{"compound": "LaMn12C6", "space_group": "R-3m", "method": "r2SCAN with spin–orbit coupling", "μ_orb of La (spins ∥ c) [Bohr magnetons]": 0.003, "La orbital moment for magnetization along the a axis [Bohr magnetons]": -0.006}
{"compound": "SnMnPd2", "space_group": "#123", "method": "r2SCAN with spin–orbit coupling", "μ_orb of Mn (spins ∥ c) [Bohr magnetons]": 0.016, "Mn orbital moment for magnetization along the a axis [Bohr magnetons]": 0.011}
{"compound": "Bi2Ir2O7", "space_group": "Fd-3m", "system": "neutral Ir vacancy, Ir-rich", "method": "r²SCAN", "remark": "ends as Bi on Ir's site beside a vacancy of Bi", "net magnetic moment change Δμ [Bohr magnetons]": 0.0}
{"compound": "Mg8Ag2Au", "space_group": "C2/m", "method": "r²SCAN", "Young modulus [GPa]": 66.3, "Poisson ratio": 0.29, "universal elastic anisotropy (AU)": 0.98}
{"compound": "NiRuIr2", "space_group": "P4/mmm", "method": "r²SCAN", "iridium electric field gradient (Vzz) [×10²¹ V/m²]": 6.71, "ηQ(Ir)": 0.00, "absolute value of the nuclear quadrupole coupling constant of iridium [MHz]": 132, "highest-frequency Ir NQR line [MHz]": 66.2}
{"compound": "MgGeIrO6", "space_group": "#163", "method": "r²SCAN", "iridium electric field gradient (Vzz) [×10²¹ V/m²]": 6.84, "ηQ(Ir)": 0.07, "absolute value of the nuclear quadrupole coupling constant of iridium [MHz]": 135, "highest-frequency Ir NQR line [MHz]": 67.5}
{"compound": "Al3Li4Ge3O12I sodalite", "system": "neutral v_Al, Al-rich limit", "method": "r²SCAN", "remark": "ends as another defect, in which one Li atom has moved into the empty site", "net magnetic moment change Δμ [Bohr magnetons]": 1}
{"compound": "SrAu2GaSn", "space_group": "I-4m2", "method": "r²SCAN", "gold electric field gradient (Vzz) [×10²¹ V/m²]": -9.95, "ηQ(Au)": 0.85}
{"compound": "Cu2Te2Se5", "space_group": "C2/m", "method": "r2SCAN with spin–orbit coupling", "remark": "The undoped crystal's own electrons and holes change the coefficient by 10 μV/K or more up to 10²¹ per cm³ at 300 K, up to 10²¹ at 600 K and up to 10²¹ at 900 K, and the second set's often at heavier doping and lower temperature too. Those values hang on the overlap, and on giving electrons and holes the same relaxation time. r2SCAN can close a real gap", "zero-doping Seebeck coefficient at 300 K in the third most conductive principal direction [uV/K]": 2, "zero-doping Seebeck coefficient at 600 K in the third most conductive principal direction [uV/K]": 3, "zero-doping Seebeck coefficient at 900 K in the third most conductive principal direction [uV/K]": 8}
{"compound": "GaIrCaSr", "space_group": "#160", "method": "r2SCAN+rVV10", "iridium electric field gradient (Vzz) [×10²¹ V/m²]": 14.4, "ηQ(Ir)": 0.00, "absolute value of the nuclear quadrupole coupling constant of iridium [MHz]": 283, "highest-frequency Ir NQR line [MHz]": 142}
{"compound": "Ir2Rh3Sr2B4", "space_group": "#69", "method": "r²SCAN", "absolute value of the nuclear quadrupole coupling constant of iridium [MHz]": 631, "highest-frequency Ir NQR line [MHz]": 317}
{"compound": "Ce2H2BrCl3", "space_group": "#156", "method": "HSE06", "calculated band gap [eV]": 4.1}
{"compound": "Bi3GaAu", "space_group": "#46", "system": "197Au Mössbauer spectrum", "method": "r2SCAN+rVV10", "Au quadrupole splitting [mm/s]": 1.82, "gold electric field gradient (Vzz) [×10²¹ V/m²]": 16.7, "ηQ(Au)": 0.37}
{"compound": "Al7Au3Tm", "space_group": "#167", "system": "197Au Mössbauer spectrum", "method": "r²SCAN", "Au quadrupole splitting [mm/s]": -0.70, "gold electric field gradient (Vzz) [×10²¹ V/m²]": -5.97, "ηQ(Au)": 0.83}
{"compound": "GeO2", "space_group": "#119", "system": "at a temperature of 600 K", "method": "r²SCAN", "a-axis lattice thermal conductivity of a single 100 nm grain [W m-1 K-1]": 2.6, "lattice thermal conductivity along the b axis within a single 100 nm grain [W m-1 K-1]": 2.6, "c-axis lattice thermal conductivity of a single 100 nm grain [W m-1 K-1]": 6.0}
{"compound": "MgCd2ZnO4", "space_group": "Imma", "system": "Al on Zn's site, in the growth that favours it most", "method": "r2SCAN with HSE06 band edges", "remark": "further charges may be stable", "E_f(q = 0, EF = E_VBM) [eV]": 0.34}
{"compound": "rhombohedral Sb", "space_group": "#166", "method": "revTPSS", "a [Å]": 4.325, "unit-cell edge length c [Å]": 11.227, "experiment": "a = 4.3, c = 11.252 Å (A7, alpha-arsenic type)"}
{"compound": "InAuAg6", "space_group": "#123", "system": "197Au Mössbauer spectrum", "method": "r²SCAN", "Au quadrupole splitting [mm/s]": 0.18, "gold electric field gradient (Vzz) [×10²¹ V/m²]": 1.67, "ηQ(Au)": 0.00}
{"compound": "NiSi (001)/Y3Al5O12 (110)", "method": "r2SCAN+rVV10", "remark": "this method failed a lab check: work of separation", "interfacial work of separation [J/m2]": 1.89}
{"compound": "OsYPO", "space_group": "#129", "system": "189Os Mössbauer spectrum", "method": "r²SCAN", "electric quadrupole interaction parameter eQV_zz for osmium [mm/s]": 16.57, "osmium electric field gradient (Vzz) [×10²¹ V/m²]": 23.3, "ηQ(Os)": 0.00}
{"compound": "Ti3Co2Au", "space_group": "P4/mmm", "method": "r2SCAN with spin–orbit coupling", "Au orbital moment for magnetization along the a axis [Bohr magnetons]": -0.012}
{"compound": "Y5Au2Bi", "space_group": "I4/mcm", "method": "r²SCAN", "gold electric field gradient (Vzz) [×10²¹ V/m²]": -19.3, "ηQ(Au)": 0.61, "absolute value of the nuclear quadrupole coupling constant of gold [MHz]": 255, "highest-frequency Au NQR line [MHz]": 135}
{"compound": "Pb3La5Se", "space_group": "#193", "method": "r²SCAN", "spin-wave stiffness constant D [meV Å²]": 787, "exchange constant A [pJ/m]": 1.0}
{"compound": "Pt2MoV", "space_group": "#65", "method": "r²SCAN", "ηQ(V)": 0.57, "platinum electric field gradient (Vzz) [×10²¹ V/m²]": -8.20, "ηQ(Pt)": 0.05}
{"compound": "melt-quenched amorphous HfO (atomic ratio Hf:O = 33.3:66.7)", "system": "Co_i", "method": "HSE06", "remark": "this method failed its lab check; a learned potential made the glass; the carrier often lies away from the defect", "CTL standard deviation across sites, (+4/+3), relative to E_VBM [eV]": 0.71, "CTL standard deviation across sites, (+4/+2), relative to E_VBM [eV]": 0.32}
{"compound": "Ba2BiSbO6", "space_group": "R-3", "system": "La on Ba's site, in the growth that favours it most", "method": "r2SCAN with HSE06 band edges", "E_f(q = +1, EF = E_VBM) [eV]": -0.64, "E_f(q = -1, EF = E_VBM) [eV]": 4.47}
{"compound": "RbEuTiO4", "space_group": "P4/nmm", "method": "r²SCAN", "dNN(Ti–O) [Å]": 1.75, "dNN(Eu–O) [Å]": 2.21, "dNN(Rb–O) [Å]": 2.77}
{"compound": "MgAg3Au", "space_group": "Cmcm", "system": "197Au Mössbauer spectrum", "method": "r²SCAN", "Au quadrupole splitting [mm/s]": -1.22, "gold electric field gradient (Vzz) [×10²¹ V/m²]": -11.5, "ηQ(Au)": 0.04}
{"compound": "Ti3Mn2Ir", "space_group": "P4/mmm", "method": "r²SCAN", "spin wave (SW) bandwidth WSW [meV]": 422}
{"compound": "a-Al0.9Sm0.1O1.5/GaN interface", "method": "r²SCAN", "remark": "a learned potential made the glass", "density of the dielectric [g cm⁻³]": 3.564, "ε∞ of the gate dielectric": 2.838}
{"compound": "AgAuCl2", "space_group": "C2/m", "method": "r2SCAN+rVV10", "gold electric field gradient (Vzz) [×10²¹ V/m²]": -36.6, "ηQ(Au)": 0.06, "absolute value of the nuclear quadrupole coupling constant of gold [MHz]": 485, "highest-frequency Au NQR line [MHz]": 242}
{"compound": "Fe2Co4Ge2C", "space_group": "I4/mmm", "method": "r2SCAN with spin–orbit coupling", "magnetocrystalline anisotropy constant [MJ/m³]": 0.019, "magnetic anisotropy energy (MAE) [meV per magnetic atom]": 0.0020}